Simulation summary

Calculations on LiCl₂ in #2 with r2SCAN+rVV10 yield an average electron effective mass of 2.00 mₑ.